compound & space group & system & theory & remark & result \\
\hline
beta-Si3N4 & P63/m & Hf on Si's site, charge -1, spin 1/2, about Cs symmetry, nucleus: Si with 4 N at 1.65 to 1.75 Å, 3.06 Å from the atom with the most spin, mean of 2 alike & r²SCAN on HSE06 geometries & the isotropic part lacks core polarization & isotropic ²⁹Si hyperfine coupling a -66.4 MHz; axial ²⁹Si hyperfine coupling b (A∥ = a + 2b) -3.16 MHz \\
3C-SiC & F-43m & Zr on C's site, charge +2, Zr relaxed off the site, like an interstitial beside a vacancy, no free-carrier scattering & r²SCAN + T-matrix and Boltzmann transport & this method missed its lab check on dopants that give free carriers; the defect's scattering is probably a little low; may not be converged in the phonon mesh & threshold defect concentration (lowering the lattice thermal conductivity at 300 K by 10%) 1.4e+18 cm⁻³; threshold defect concentration (lowering the lattice thermal conductivity at 300 K by 50%) 2.8e+19 cm⁻³ \\
oxygen vacancy near the a-HfO$_{2}$/a-In$_{3}$GaZn$_{2}$O$_{8}$ interface & - & 0.0 Å into the amorphous HfO2 from interface 2, total charge 0, reaction: the O vacancy + H2 → 2 H on its cations & r²SCAN & one path at one site in one model; may include a change elsewhere in the stack; an end point may not be fully relaxed; not checked against measurements & reverse barrier 0.67 eV \\
Cl on O's site in a stack of amorphous HfO2 between W(110) electrodes with 6.2 more O per nm² & - & 1.6 Å from the electrode's outer plane at interface 1, at a site bonded to 1 Hf + 2 W, 8.8×10¹³ per cm² & LAK & one site in one model; includes a wider rearrangement of the stack; not checked against measurements & formation energy at the electrode's Fermi level (against Cl2 molecules and O2 molecules) 5.17 eV \\
gas-phase reaction SiEt3 → SiEt2 + Et & - & - & CCSD(T)//PBE0-D3(BJ) & - & bond dissociation enthalpy at 298 K 245.3 kJ/mol \\
homogeneous gas reaction in which CuCl and Zn(C$_{2}$H$_{5}$)$_{2}$ swap ligands to yield Cu(C$_{2}$H$_{5}$) and Zn(C$_{2}$H$_{5}$)Cl & - & - & PBE0-D3(BJ)//ωB97X-D3(BJ) & not checked against measurements & reaction enthalpy at 298 K -23.8 kJ/mol \\
amorphous In-Ga-Zn oxide (In:Ga:Zn = 4:1:1) & - & In atom (bonded to 6 O; 3.78 Å from the defect) (the higher in coupling of 2 such) at an O vacancy holding two H (charge +2; as one H on metal and a hydroxyl; the missing O was bonded to 2 In, 1 Ga and 1 Zn; nearest metals In at 1.6 Å, Ga at 2.4 Å, In at 2.5 Å, Zn at 2.8 Å and In at 3.7 Å) & r²SCAN & such values missed their lab check, which had only other elements; a learned potential made the glass & quadrupole coupling C_Q of ¹¹⁵In 352 MHz; field-gradient asymmetry η 0.74 \\
the gas-phase reaction RhF3 + NH3 → RhF2(NH2) + HF & - & - & ωB97M-V//PBE0-D3(BJ) & not checked against measurements; unsure, as CCSD(T) disagrees; a ground state's spin is unsure & reaction enthalpy at 298 K -57.7 kJ/mol; Gibbs energy of reaction at 298 K and 1 bar -56 kJ/mol; Gibbs energy of reaction at 500 K and 1 bar -56 kJ/mol; Gibbs energy of reaction at 700 K and 1 bar -56 kJ/mol \\
polar orthorhombic (Pca21) Hf0.75Zr0.25O2 with Sc on 6.25% of the cation sites and compensating vacancies on 1.56% of the O sites & - & stress-free, one quasi-random Hf23Zr7Sc2O63 cell, single domain, axis 1 the long one and 3 along the polarization as counted from fluorite & GGA-PBEsol & not checked against measurements & piezoelectric constant e33 -1.22 C/m²; piezoelectric constant e31 -1.31 C/m²; piezoelectric constant e32 -1.37 C/m²; piezoelectric constant e15 -0.20 C/m²; piezoelectric constant e24 0.68 C/m² \\
diamond cubic elemental silicon & Fd$\bar{3}$m & Sc interstitial defect (Sc$_{\mathrm{i}}$), net spin 1 μB at charge +2 and 2 μB at charge +1 & HSE & the spin is unsure; such values missed their lab check & relaxation energy (charge +2, from the geometry of charge +1) 0.06 eV; Huang Rhys factor (charge +2, from the geometry of charge +1) 2.3; effective phonon energy (charge +2, along the +2/+1 configuration coordinate) 27 meV; relaxation energy (charge +1, from the geometry of charge +2) 0.06 eV; Huang Rhys factor (charge +1, from the geometry of charge +2) 2.2; effective phonon energy (charge +1, along the +2/+1 configuration coordinate) 26 meV \\
amorphous In-Ga-Zn oxide (In:Ga:Zn = 2:1:3) & - & In atom (neighbours O at 2.09, 2.20, 2.21, 2.21, 2.25 and 2.27 Å; nearest metal Zn at 3.03 Å; 3.64 Å from the defect) at an O vacancy (charge +1; the missing O was bonded to 2 In and 2 Zn; nearest metals Zn at 2.0 Å, In at 2.0 Å, In at 2.4 Å, Zn at 2.8 Å and In at 3.4 Å) & HSE06 on r²SCAN geometries & a learned potential made the glass; it may ionize in a larger cell; this form is never the stable one in HSE06 & net s spin on the atom (in its PAW sphere) 0.004 electrons; net p spin on the atom (in its PAW sphere) 0.000 electrons; net d spin on the atom (in its PAW sphere) 0.000 electrons \\
aluminum and tantalum co-doped tetragonal-phase HfO$_{2}$ (P42/nmc), at 3.12% and 3.12% of cation sites, respectively & - & stress-free, one quasi-random Hf30AlTaO64 cell & HSE06 on r²SCAN+rVV10 geometries & not checked against measurements; the tetragonal cell is distorted, and is tetragonal only on average & calculated band gap (counting any defect levels) 5.66 eV \\
one N atom replacing one O atom in amorphous In-Ga-Zn oxide (In:Ga:Zn atomic ratio 3:1:2) & - & at an O site originally bonded to Ga at 1.95 Å, In at 2.08 Å, In at 2.19 Å, In at 2.27 Å & DD-PBE0 & a learned potential made the glass; not checked against measurements, and a related check on crystals missed; a single hole may be bound too weakly; one site in one model & transition level below conduction band (+1/0) 0.46 eV; transition level below conduction band (0/-1) 1.34 eV; transition level above valence band (+1/0) 2.56 eV; transition level above valence band (0/-1) 1.68 eV \\
step Al(acac)_ad → Al_ad + acac_ad on the Rh(111) slab & - & acac: acetylacetonate & harmonic transition-state theory on optB88-vdW//rev-vdW-DF2 & the same calculation in rev-vdW-DF2 missed its lab check on barriers & log10 of the forward rate constant in s⁻¹ (200 °C) -7.0; log10 of the forward rate constant in s⁻¹ (300 °C) -3.8; log10 of the forward rate constant in s⁻¹ (400 °C) -1.6; log10 of the backward rate constant in s⁻¹ (300 °C, per site at unit coverages) 9.8 \\
solid Si3O2Cl8 (SMILES Cl[Si](Cl)(Cl)O[Si](Cl)(Cl)O[Si](Cl)(Cl)Cl) & - & molecular crystal, space group Pnma, 4 formula units per primitive cell & rev-vdW-DF2 & this method missed its lab check on differences between like compounds; probably too high, as the crystal has no thermal expansion or disorder; a very soft mode may overstate the entropy and pressure & sublimation entropy at 298 K and 1 bar 220 J/(mol K) \\
baddeleyite (zirconium(IV) oxide) & - & Si-for-Zr substitution paired with a H interstitial defect (Si$_{\mathrm{Zr}}$–H$_{\mathrm{i}}$), charge +1, C1 symmetry, local vibrational mode: the 3rd highest of 6, mainly a stretch of O-Si & r²SCAN & its lab check passed, but had no case like this & isotope shift of the harmonic wavenumber (³⁰Si in place of ²⁸Si at the defect's Si) -10.7 cm-1; isotope shift of the harmonic wavenumber (¹⁸O in place of ¹⁶O at an O 1.62 Å from the defect's Si) -22.3 cm-1 \\
reaction ScCpCl* → Sc(Cp)* + Cl* on Al/Sc-terminated Al3Sc(111) & - & - & r²SCAN+rVV10//rev-vdW-DF2 & this method puts whole depositions too far uphill & reaction energy (each species adsorbed separately) 0.74 eV \\
layered hexagonal (held flat) AlN with Zn on 12.5% of the cation sites and Si on 12.5% of the cation sites & - & stress-free, one quasi-random Al36Zn6Si6N48 cell & r²SCAN+rVV10 & - & effective coordination number of N 4.4; mean bond length of N 1.929 Å \\
unfunctionalized (10$\bar{1}$0) face of ZnO in the wurtzite structure & - & surface O atom (bonded to 3 Zn, and to Hf of the adsorbate; level with the adsorbate-free surface's top heavy atom) beside the adsorbed product of the step Hf(NEtMe)4 → Hf(NEtMe)3* + NEtMe*, coverage 0.75 per nm² & r²SCAN+rVV10 & the product may have lower forms & shortest bond length O-Zn 1.95 Å; longest bond length O-Zn 2.03 Å; bond length O-Hf (to the adsorbate) 2.12 Å \\
aqueous cleavage of the Si-C bond of Si(OH)3-CH=CH2 (a cluster model of a low-k film, as made or after a plasma) by water & - & 3 further explicit waters, in pure water, direct path with no adduct & PBE0-D3(BJ)/SMD//B3LYP-D4 & this method missed its lab check; the change with temperature is unreliable; a lower path may exist & log10 of the Eyring rate per bond in s⁻¹ (80 °C, in pure water) -12.1; log10 of the Eyring rate per bond in s⁻¹ (160 °C, in pure water) -9.1 \\
Br-doped stepped Ir(211) (one dopant atom on the Ir site 2.2 Å below the surface) & - & - & rev-vdW-DF2 & - & height of Br above the clean surface's top atoms -1.74 Å; displacement of Br from the lattice site 0.57 Å; distance from Br to the nearest Ir 2.44 Å; Bader charge of Br 0.07 e; largest displacement of a host atom 0.20 Å \\
isolated neutral Ne–Cs atom pair & - & lowest electronic state found, relative to the separate atoms & scalar-relativistic LDA & not checked against measurements; the basis may hold a barely bound electron too tightly & interaction energy (0.35 Å apart) 2765.1 eV \\
gas-phase reaction IrCp(chd) + NH3 → Ir(NH2)(chd) + CpH & - & chd: 1,3-cyclohexadiene & transition-state theory on PBE0-D3(BJ) & not checked against measurements; the saddle lies below the separated products; the barrier from the reactants' complex may be much higher & log10 of the rate per molecule in s⁻¹ under 100 Pa of the co-reactant (200 °C) -14.3; log10 of the rate per molecule in s⁻¹ under 100 Pa of the co-reactant (300 °C) -11.4; log10 of the rate per molecule in s⁻¹ under 100 Pa of the co-reactant (400 °C) -9.4 \\
SiC on the (10$\bar{1}$5) surface of ruthenium & - & - & rev-vdW-DF2 & - & net Bader charge on the adsorbate -0.33 e; work function change on adsorption (one adsorbate per 1.35 nm²) 0.07 eV; highest harmonic wavenumber of the adsorbate 602 cm-1 \\
alpha-gallium mononitride & - & Na-for-Ga substitution (Na$_{\mathrm{Ga}}$), charge -1, spin 1/2, about Cs symmetry, nucleus: Ga with 4 N at 1.87 to 1.98 Å, 3.96 Å from the atom with the most spin, mean of 2 alike & HSE & - & quadrupole coupling eQVzz/h of ⁶⁹Ga -20.6 MHz; field-gradient asymmetry η 0.17; net spin on the atom (in its Voronoi cell) -0.001 electrons; net p spin on the atom (in its PAW sphere) -0.001 electrons \\
bare α-Al$_{2}$O$_{3}$ (0001) substrate & - & surface Al atom (bonded to 3 O, and to N of the adsorbate; 0.3 Å above the adsorbate-free surface's top heavy atom) beside intact adsorbed SiH2(NEt2)2, coverage 0.73 per nm² & PBEsol ΔSCF on r²SCAN+rVV10 geometries & its lab check passed, but had no case like this; partly dissociated, with a bond stretched by over 18%; its calibration, in a metal, may not carry over & core-level Al 2p3/2 binding energy (from the vacuum level of the adsorbate-free surface, calibrated to one measured line) 77.72 eV \\
gaseous Ru(Me-amd)2 & - & name: bis(N,N'-dimethylacetamidinato)ruthenium & ωB97M-V//ωB97X-D3(BJ) & not checked against measurements; more diffuse functions might bind the anion more & anion vertical detachment energy 0.16 eV \\
Mg-substituted wurtzite ZnO (16.7% cation-site substitution) & - & (0001) film at -2% biaxial strain, one quasi-random Zn40Mg8O48 cell, single domain & LDA & not checked against measurements & elastic constant C11 221 GPa; elastic constant C12 141 GPa; elastic constant C13 128 GPa; elastic constant C33 269 GPa; elastic constant C44 35 GPa \\
amorphous InGaZnO$_{4}$ cooled from the melt at 3 K/ps & - & O atom (bonded to 1 In, 1 Ga and 1 Zn at 1.83 to 2.08 Å), defect-free, quenched sample 2 & r²SCAN with semicore states & such values missed their lab check; a learned potential made the glass & quadrupole coupling C_Q of ¹⁷O 4.56 MHz \\
Mo (110), bare & - & reaction EtOH → C2H5O* + H* (by C-H scission; EtOH = ethanol), 1.12 nm² cell, gas at 10 Pa & transition-state theory on rev-vdW-DF2//r²SCAN+rVV10 & this method missed its lab check on sticking probabilities; with estimated vibrations & log10 of the rate constant of the reaction from the adsorbed state in s⁻¹ (250 °C) 8.2 \\
gaseous BH2Ph⁻ & - & doublet, anion of: phenylborane & ωB97X-D3(BJ) & - & B-H distance (center to ligand) 1.219 Å; B-C distance (center to ligand) 1.513 Å; C-B-H angle 121 degrees; H-B-H angle 118 degrees \\
Al$_{3}$Sc(111)/O-terminated α-quartz SiO$_{2}$(0001) coincidence interface with Al substituted on Sc sites & - & one antisite atom per 0.87 nm², matched at 3:4 surface cells, rotated by 30°, SiO2 strained by 1.7% and 1.7% & RPBE & not checked against measurements; an idealized interface, with no sites tried inside the SiO2; the partner has distorted; a lower structure may exist; the antisite atom relaxes over 1 Å off that site & segregation energy from a substitutional site in bulk Al3Sc (negative if bound) (most stable site) -0.96 eV \\